We ran PW91 on the (110) surface plane of AlCrMo (space group I4mm, no. 107) (8.8 Å thick) (remark: doubtful: it includes the strain energy of another functional's geometry) and found that its surface energy γ is 2.22 J m-2.
We ran DFT-LDA on a sheet of β-InSe (space group P63/mmc) (1 layer) and found that its E_vac − E_VBM is 6.11 eV.
We ran DFT-LDA on Zn substituting for Ir (next to 2 Ir, 2 Ni and 6 Si) in Ir2PtNiSi4 (space group Pm) (1 in 8) (remark: doubtful: it includes the strain energy of another functional's geometry) and found that its ΔE_sub is 1.96 eV.
When PbZrSn2O8 (space group Cmm2) is calculated with DFT (PBE), the computed Eg is 1.22 eV.
We ran r2SCAN+rVV10 on V substituting for Mo in W2MoS6 (space group P1) (1 in 4) (remark: doubtful: the k-points may have missed a band edge, or a crossing of bands) and found that its computed largest spacing between adjacent energy levels near the Fermi level is 0.934 eV and its computed gap between the highest occupied and lowest unoccupied levels is 0.000 eV.
We ran PBEsol+D3 on the (11-20) surface plane of Pb3Ge2Si (space group P3m1, no. 156) (9.0 Å thick) and found that its work function Φ is 4.27 eV.
When a Ga-on-In substitution (Ga(In)) (6-fold site) in In3Ni2 (space group P-3m1, no. 164) (1 out of 18) is calculated with DFT (PBE), the DOS near EF (about ±0.4 eV) is 0.356 states/eV per atom.
We ran DFT-LDA on a neutral Si vacancy defect (Vac(Si)) (site 2 of 6) in Ni5Pt3Si8 (space group Cm, no. 8) (32-atom supercell) and found that its DOS near EF (about ±0.4 eV) is 0.308 states/eV per atom.
We ran HSE06@PBE on the (010) surface plane of GaInPAs (space group Cm, no. 8) (8.2 Å thick) and found that its computed lowest direct bandgap is 1.891 eV.
We ran DFT (PBEsol) on a neutral Si vacancy defect (Vac(Si)) in Ca3SiO (space group Imma, no. 74) (30-atom supercell) and found that its average nearest-neighbor outward relaxation at the defect site is 0.063 Å and its max. displacement of host atoms is 0.261 Å.
We ran LAK on an Al-on-In substitution (Al(In)) in Ga2InN3 (space group Cmc21, no. 36) (1 out of 4) and found that its computed largest spacing between adjacent energy levels near the Fermi level is 1.958 eV and its computed gap between the highest occupied and lowest unoccupied levels is 1.958 eV.
When TiGeSi2O8 (space group C2, no. 5) is calculated with MACE-MPA-0 (machine-learned potential), the V/N is 16.7 Å³ per atom.
When As substituting for Ge in Ni4GeSi3 (space group R3) (1 in 4) is calculated with DFT (PBEsol), the DOS near EF (about ±0.4 eV) is 0.391 states/eV per atom.
We ran CHGNet 0.3.0 (machine-learned potential) on the (100) surface plane of marcasite ruthenium diphosphide (10.2 Å thick) and found that its surface energy γ is 1.09 J m-2.
We ran DFT-LDA on the (100) surface plane of NiRhAs (space group P4/nmm, no. 129) (3.6 Å thick) and found that its computed Eg is 0.00 eV.
When the (010) surface plane of PtZrSi (space group Pnma, no. 62) (7.8 Å thick) is calculated with DFT (PBEsol), the work function Φ is 4.48 eV.
When a neutral S vacancy defect (Vac(S)) in zinc blende cadmium sulphide (32-atom supercell) is calculated with DFT (PBEsol), the average nearest-neighbor outward relaxation at the defect site is -0.428 Å and the max. displacement of host atoms is 0.428 Å.
When the (0001) surface plane of CrW4 (space group R-3m, no. 166) (9.0 Å thick) is calculated with r2SCAN+rVV10 (remark: doubtful: it includes the strain energy of another functional's geometry), the surface energy γ is 4.39 J m-2.
We ran DFT (PBE) on Ca3Si5Ge (space group R3, no. 146) and found that its mass per unit volume is 2.794 g/cm3, its average nearest-neighbor distance is 2.622 Å, its unit-cell parameter a is 6.793 Å, its c-axis lattice parameter is 14.87 Å, its average distance between Ge and its 3 nearest neighbours is 2.489 Å and its average distance between Si and its 3 nearest neighbours is 2.424 Å.
When Ba3CdGe4Si (space group Cm) is calculated with DFT (PBEsol), the mass per unit volume is 5.820 g/cm3, the average nearest-neighbor distance is 2.819 Å, the unit-cell parameter a is 12.69 Å, the b-axis lattice constant is 4.412 Å, the c-axis lattice parameter is 9.064 Å and the conventional unit cell angle β is 108.6 degrees.
We ran optB88-vdW on a two-dimensional (2D) nanosheet of BiSbSeTe2 (space group R3m, no. 160) (3 ML) (remark: doubtful) and found that its electron affinity (EA) is 3.51 eV.
We ran PBE+D3(BJ) on ordered MoSe1.5Te0.5 (space group Cm, no. 8) and found that its average interlayer spacing is 6.511 Å.
We ran LAK on an In-on-Hf substitution (In(Hf)) (4-fold site) in hafnium(IV) nitride (Hf3N4) (space group I41/amd, no. 141) (1 out of 12) (remark: doubtful: the moment doesn't fit the electron count, so bands are partly filled on this k-mesh) and found that its total magnetic moment per cell is 0.878 μB and its maximum atom-resolved spin moment is 0.063 μB.
We ran MACE-MPA-0 (machine-learned potential) on ordered Mg0.25Cd0.75O (space group Amm2, no. 38) and found that its V/N is 16.5 Å³ per atom.